First-principles data

Compound & Symmetry & Functional & Theoretical direct gap E$_g$,dir [eV] \\
\hline
PbSnTe$_2$ & P4/mmm & LAK & 0.443 \\